DFT results

We ran HSE06 hybrid DFT on a Si dangling bond (backed by three O) near the interface of SiO2 on Si(110) (4.3 Å into the amorphous SiO2 from interface 2, total charge 0, reaction: Si• + HF → Si-F + H) (remark: one path at one site in one model; may include a change elsewhere in the stack; not checked against measurements) and found that its asymptotic reaction energy (separated reactants to separated products) is -0.96 eV. When a near-interface Ga dangling bond backed by three N, SiO2 on the polar faces of GaN (0.7 Å into the GaN from interface 1, the Ga face, (0001), of GaN against SiO2, total charge 0, reaction: Ga• + HF → Ga-F + H) is calculated with HISS (remark: one path at one site in one model; an end point may not be fully relaxed; may include a change elsewhere in the stack; not checked against measurements), the asymptotic reaction energy (separated reactants to separated products) is 0.48 eV. When a Ge dangling bond (backed by three Ge) near the interface of nitrided GeO2 on Ge(001) (0.9 Å into the Ge from interface 2, total charge 0, reaction: Ge• + H2 → Ge-H + H) is calculated with LC-ωPBE (remark: one path at one site in one model; not checked against measurements), the asymptotic reaction energy (separated reactants to separated products) is 1.38 eV.